DFT results

Formula	Space group	Functional	Result
Mo2SiV	No. 40	r2SCAN	G 142 GPa; modulus of elasticity 359 GPa; Poisson's coefficient ν 0.26; density 8.07 g/cm3; bulk modulus 249 GPa; elastic anisotropy (universal index) 0.09
La3Ni7Ag2	R-3m	r2SCAN	n(Ag 4d) per atom summed over filled states 9.7; barycentre of the filled part of the Ag 4d band referenced to the Fermi energy -5.64 eV